Relaxed structures from a DFT study of these cases:
- interstitial H in HfB2 (P6/mmm)
- a neutral B vacancy in HfB2 (P6/mmm)
- H trapped at a vacancy of B in HfB2 (P6/mmm)
- a neutral Hf vacancy in HfB2 (P6/mmm)
- H trapped at a vacancy of Hf in HfB2 (P6/mmm)
- H migration by the interstitial mechanism in HfB2 (P6/mmm)

They can include metastable forms, forms that only their symmetry keeps from distorting, and reference structures, such as a clean host or a free molecule. Many lattices were held, and may come from another functional. Learned potentials proposed many of the starting structures, and made any amorphous part.

A supercell (127 B, 1 H and 64 Hf atoms), relaxed in r2SCAN:
192
Lattice="-6.2663 -10.8536 0 -12.5327 0 0 0 0 -13.9056" pbc="T T T"
Hf -14.099 -8.14 -13.903
Hf -9.399 -5.427 -13.901
Hf -6.267 -5.426 -13.9
Hf -3.133 -5.428 -13.903
Hf -7.832 -2.715 -13.9
Hf -4.708 -2.718 -13.895
Hf -6.267 0 -13.903
B -17.24 -9.954 -12.179
B -10.96 -9.953 -12.175
B -14.1 -9.95 -12.165
B -7.832 -9.945 -12.172
B -15.669 -9.047 -12.167
B -12.532 -9.046 -12.165
B -9.397 -9.045 -12.171
B -6.271 -9.047 -12.174
B -15.666 -7.237 -12.165
B -12.532 -7.236 -12.166
B -9.4 -7.236 -12.163
B -6.266 -7.236 -12.164
B -14.099 -6.33 -12.165
B -10.967 -6.332 -12.165
B -7.834 -6.332 -12.165
B -4.701 -6.333 -12.164
B -14.099 -4.516 -12.175
B -10.966 -4.523 -12.163
B -7.834 -4.523 -12.159
B -4.7 -4.524 -12.161
B -12.531 -3.616 -12.171
B -9.4 -3.619 -12.165
B -6.27 -3.62 -12.16
B -3.135 -3.616 -12.169
B -12.528 -1.811 -12.172
B -9.4 -1.809 -12.164
B -6.268 -1.809 -12.161
B -3.136 -1.811 -12.172
B -10.97 -0.908 -12.174
B -7.835 -0.905 -12.164
B -4.699 -0.907 -12.169
B -1.568 -0.905 -12.204
Hf -14.1 -8.141 -10.429
Hf -10.966 -8.142 -10.426
Hf -7.833 -8.143 -10.424
Hf -4.701 -8.142 -10.428
Hf -12.534 -5.427 -10.426
Hf -9.4 -5.428 -10.425
Hf -6.266 -5.429 -10.426
Hf -3.132 -5.427 -10.427
Hf -10.968 -2.713 -10.424
Hf -7.834 -2.713 -10.426
Hf -4.699 -2.713 -10.425
Hf -1.566 -2.712 -10.431
Hf -9.402 0 -10.428
Hf -6.266 0.001 -10.427
Hf -3.132 -0.001 -10.431
Hf -0.002 -0.002 -10.432
B -17.234 -9.951 -8.688
B -14.1 -9.95 -8.688
B -10.965 -9.95 -8.688
B -7.833 -9.95 -8.688
B -15.667 -9.046 -8.688
B -12.534 -9.045 -8.688
B -9.4 -9.047 -8.688
B -6.268 -9.047 -8.688
B -15.667 -7.236 -8.688
B -12.533 -7.236 -8.688
B -9.4 -7.236 -8.688
B -6.266 -7.237 -8.688
B -14.1 -6.332 -8.688
B -10.967 -6.332 -8.688
B -7.834 -6.332 -8.688
B -4.7 -6.333 -8.688
B -14.099 -4.521 -8.688
B -10.966 -4.523 -8.688
B -7.833 -4.522 -8.688
B -4.699 -4.523 -8.688
B -12.534 -3.618 -8.688
B -9.4 -3.619 -8.688
B -6.268 -3.619 -8.688
B -3.133 -3.618 -8.688
B -12.533 -1.809 -8.688
B -9.4 -1.808 -8.688
B -6.266 -1.809 -8.688
B -3.132 -1.809 -8.688
B -10.969 -0.905 -8.688
B -7.834 -0.905 -8.688
B -4.699 -0.905 -8.688
B -1.568 -0.905 -8.688
Hf -7.833 -8.142 -6.952
Hf -9.4 -5.427 -6.951
Hf -10.968 -2.713 -6.952
Hf -4.699 -2.713 -6.952
Hf -14.1 -8.141 -6.947
Hf -10.966 -8.142 -6.949
Hf -4.701 -8.142 -6.948
Hf -12.534 -5.427 -6.949
Hf -6.266 -5.428 -6.95
Hf -3.132 -5.427 -6.949
Hf -7.834 -2.713 -6.95
Hf -1.566 -2.712 -6.945
Hf -9.402 0 -6.948
Hf -6.266 0.001 -6.949
Hf -3.132 -0.001 -6.945
Hf -0.002 -0.002 -6.943
B -17.24 -9.954 -5.197
B -10.959 -9.953 -5.201
B -14.1 -9.95 -5.211
B -7.832 -9.944 -5.204
B -15.669 -9.047 -5.209
B -12.531 -9.046 -5.21
B -9.396 -9.045 -5.205
B -6.271 -9.047 -5.202
B -15.666 -7.237 -5.211
B -12.532 -7.236 -5.21
B -9.4 -7.236 -5.213
B -6.266 -7.236 -5.212
B -14.099 -6.33 -5.21
B -10.967 -6.332 -5.211
B -7.834 -6.331 -5.211
B -4.701 -6.333 -5.211
B -14.099 -4.515 -5.201
B -10.966 -4.523 -5.213
B -7.833 -4.523 -5.216
B -4.7 -4.524 -5.214
B -12.531 -3.615 -5.205
B -9.4 -3.619 -5.211
B -6.269 -3.62 -5.215
B -3.134 -3.616 -5.207
B -12.528 -1.811 -5.204
B -9.399 -1.809 -5.212
B -6.267 -1.809 -5.214
B -3.136 -1.811 -5.205
B -10.97 -0.908 -5.202
B -7.835 -0.905 -5.211
B -4.698 -0.907 -5.207
B -1.567 -0.905 -5.17
Hf -9.396 -10.847 -3.46
Hf -14.099 -8.14 -3.473
Hf -10.964 -8.14 -3.47
Hf -7.834 -8.134 -3.467
Hf -4.702 -8.141 -3.469
Hf -12.531 -5.426 -3.47
Hf -9.399 -5.427 -3.475
Hf -6.267 -5.426 -3.475
Hf -3.133 -5.427 -3.472
Hf -14.091 -2.714 -3.461
Hf -10.961 -2.718 -3.467
Hf -7.832 -2.715 -3.475
Hf -4.706 -2.717 -3.48
Hf -9.401 -0.002 -3.469
Hf -6.267 0 -3.472
Hf -0.01 -0.006 -3.446
B -17.233 -9.95 -1.735
B -14.099 -9.949 -1.735
B -10.964 -9.949 -1.736
B -7.834 -9.878 -1.736
B -15.667 -9.046 -1.735
B -12.533 -9.045 -1.735
B -9.394 -9.028 -1.736
B -6.273 -9.031 -1.735
B -15.666 -7.236 -1.735
B -12.531 -7.235 -1.735
B -9.408 -7.223 -1.735
B -6.258 -7.223 -1.735
B -14.1 -6.332 -1.735
B -10.963 -6.33 -1.735
B -7.833 -6.327 -1.735
B -4.702 -6.328 -1.735
B -14.098 -4.521 -1.736
B -10.958 -4.536 -1.735
B -7.831 -4.522 -1.735
B -4.703 -4.53 -1.735
B -12.515 -3.622 -1.736
B -9.395 -3.621 -1.735
B -6.268 -3.619 -1.735
B -3.146 -3.634 -1.734
B -3.229 -1.865 -1.735
B -12.472 -1.846 -1.736
B -9.384 -1.808 -1.735
B -6.275 -1.808 -1.735
H -2.14 -1.234 -1.657
B -10.958 -0.917 -1.735
B -7.831 -0.908 -1.735
B -4.72 -0.908 -1.734
Hf -9.395 -10.849 -0.012
Hf -10.964 -8.141 -0.001
Hf -7.834 -8.134 -0.004
Hf -4.703 -8.141 -0.001
Hf -12.532 -5.425 -0.001
Hf -14.092 -2.713 -0.012
Hf -10.961 -2.718 -0.004
Hf -9.402 -0.002 -0.001
Hf -0.01 -0.006 -0.025

A supercell (128 B, 1 H and 63 Hf atoms), relaxed in r2SCAN:
192
Lattice="-6.2663 -10.8536 0 -12.5327 0 0 0 0 -13.9056" pbc="T T T"
H -1.262 -0.728 -13.515
B -17.256 -9.962 -12.189
B -14.108 -9.951 -12.169
B -10.964 -9.947 -12.171
B -15.679 -9.052 -12.162
B -6.268 -9.064 -12.189
B -12.535 -9.045 -12.169
B -9.393 -9.043 -12.162
B -15.672 -7.243 -12.169
B -12.533 -7.236 -12.17
B -9.396 -7.237 -12.168
B -6.266 -7.245 -12.161
B -14.101 -6.333 -12.169
B -10.966 -6.331 -12.168
B -7.831 -6.337 -12.168
B -4.704 -6.339 -12.169
B -14.097 -4.521 -12.171
B -10.965 -4.519 -12.168
B -7.833 -4.522 -12.167
B -4.7 -4.525 -12.169
B -12.528 -3.613 -12.162
B -9.403 -3.613 -12.168
B -6.267 -3.618 -12.171
B -3.131 -3.619 -12.17
B -9.408 -1.804 -12.161
B -6.268 -1.807 -12.169
B -3.135 -1.81 -12.158
B -10.984 -0.895 -12.189
B -7.842 -0.904 -12.169
B -4.7 -0.902 -12.17
B -1.528 -0.882 -12.212
B -7.819 -9.918 -12.146
B -12.499 -1.812 -12.146
Hf -18.795 -10.851 -10.426
Hf -9.397 -10.848 -10.441
Hf -14.099 -8.14 -10.429
Hf -10.967 -8.14 -10.427
Hf -7.831 -8.137 -10.425
Hf -4.703 -8.145 -10.431
Hf -12.533 -5.428 -10.427
Hf -9.399 -5.426 -10.432
Hf -6.264 -5.424 -10.427
Hf -3.134 -5.427 -10.433
Hf -14.093 -2.713 -10.441
Hf -10.963 -2.713 -10.425
Hf -7.83 -2.713 -10.427
Hf -4.696 -2.711 -10.434
Hf -9.406 0 -10.431
Hf -6.267 0 -10.433
B -17.232 -9.948 -8.692
B -14.099 -9.949 -8.693
B -10.965 -9.949 -8.693
B -7.832 -9.948 -8.69
B -15.666 -9.045 -8.692
B -12.533 -9.046 -8.692
B -9.399 -9.045 -8.693
B -6.267 -9.045 -8.693
B -15.666 -7.235 -8.693
B -12.532 -7.235 -8.692
B -9.399 -7.234 -8.69
B -6.265 -7.234 -8.689
B -14.1 -6.33 -8.692
B -10.966 -6.331 -8.69
B -7.833 -6.33 -8.69
B -4.7 -6.331 -8.693
B -14.099 -4.521 -8.693
B -10.965 -4.523 -8.69
B -7.833 -4.522 -8.689
B -4.698 -4.521 -8.692
B -12.533 -3.617 -8.693
B -9.398 -3.618 -8.69
B -6.267 -3.618 -8.691
B -3.132 -3.616 -8.696
B -12.532 -1.809 -8.69
B -9.398 -1.809 -8.689
B -6.265 -1.807 -8.692
B -3.132 -1.808 -8.691
B -10.967 -0.905 -8.693
B -7.833 -0.904 -8.693
B -4.698 -0.904 -8.696
B -1.567 -0.904 -8.7
Hf -14.1 -8.14 -6.953
Hf -10.968 -8.139 -6.953
Hf -7.833 -8.14 -6.952
Hf -4.7 -8.139 -6.953
Hf -12.533 -5.428 -6.953
Hf -9.4 -5.427 -6.952
Hf -6.266 -5.425 -6.952
Hf -3.134 -5.427 -6.953
Hf -10.966 -2.713 -6.952
Hf -7.832 -2.713 -6.952
Hf -4.699 -2.713 -6.953
Hf -1.566 -2.713 -6.954
Hf -9.399 0 -6.953
Hf -6.267 0 -6.953
Hf -3.133 0.001 -6.954
Hf -0.001 0 -6.954
B -17.233 -9.949 -5.213
B -14.1 -9.95 -5.212
B -10.966 -9.949 -5.215
B -7.833 -9.949 -5.213
B -15.667 -9.045 -5.214
B -12.533 -9.046 -5.215
B -9.4 -9.044 -5.215
B -6.268 -9.045 -5.213
B -15.667 -7.236 -5.212
B -12.533 -7.235 -5.213
B -9.399 -7.235 -5.212
B -6.267 -7.235 -5.213
B -14.101 -6.33 -5.215
B -10.966 -6.331 -5.215
B -7.834 -6.331 -5.213
B -4.701 -6.332 -5.213
B -14.099 -4.522 -5.215
B -10.966 -4.522 -5.212
B -7.834 -4.522 -5.215
B -4.699 -4.522 -5.213
B -12.533 -3.618 -5.215
B -9.4 -3.618 -5.213
B -6.267 -3.618 -5.213
B -3.134 -3.618 -5.214
B -12.533 -1.809 -5.213
B -9.399 -1.809 -5.213
B -6.266 -1.808 -5.213
B -3.133 -1.809 -5.215
B -10.967 -0.905 -5.213
B -7.834 -0.905 -5.213
B -4.7 -0.904 -5.214
B -1.568 -0.905 -5.214
Hf -9.398 -10.852 -3.476
Hf -14.1 -8.14 -3.477
Hf -10.968 -8.14 -3.478
Hf -7.831 -8.145 -3.474
Hf -4.703 -8.145 -3.474
Hf -12.534 -5.428 -3.478
Hf -9.4 -5.427 -3.472
Hf -6.266 -5.426 -3.477
Hf -3.135 -5.428 -3.473
Hf -10.969 -2.709 -3.473
Hf -7.832 -2.713 -3.477
Hf -4.7 -2.713 -3.475
Hf -1.565 -2.712 -3.476
Hf -9.406 0 -3.474
Hf -6.268 0 -3.473
Hf 0.001 0.001 -3.482
B -17.256 -9.963 -1.719
B -14.109 -9.951 -1.737
B -7.815 -9.957 -1.721
B -10.964 -9.948 -1.739
B -15.68 -9.053 -1.742
B -6.268 -9.07 -1.714
B -12.537 -9.045 -1.737
B -9.393 -9.049 -1.745
B -15.673 -7.243 -1.737
B -12.534 -7.236 -1.736
B -9.396 -7.24 -1.737
B -6.268 -7.248 -1.742
B -14.102 -6.334 -1.737
B -10.966 -6.331 -1.738
B -7.832 -6.338 -1.736
B -4.704 -6.34 -1.737
B -14.097 -4.521 -1.739
B -10.968 -4.516 -1.737
B -7.834 -4.523 -1.737
B -4.7 -4.524 -1.736
B -12.533 -3.61 -1.745
B -9.405 -3.613 -1.736
B -6.267 -3.618 -1.735
B -3.129 -3.616 -1.738
B -12.531 -1.789 -1.721
B -9.411 -1.803 -1.743
B -6.268 -1.808 -1.736
B -3.121 -1.802 -1.745
B -10.99 -0.893 -1.715
B -7.843 -0.904 -1.737
B -4.696 -0.901 -1.738
B -1.545 -0.892 -1.743
Hf -9.379 -10.846 -0.004
Hf -7.817 -8.168 0.001
Hf -4.721 -8.172 0.001
Hf -14.108 -8.145 0
Hf -10.962 -8.141 -0.001
Hf -12.531 -5.422 -0.001
Hf -9.4 -5.427 0
Hf -6.267 -5.435 0
Hf -3.135 -5.428 -0.001
Hf -14.083 -2.7 -0.004
Hf -10.982 -2.686 0.001
Hf -7.84 -2.709 0
Hf -4.694 -2.71 0
Hf -9.438 -0.002 0.001
Hf -6.268 0 -0.001
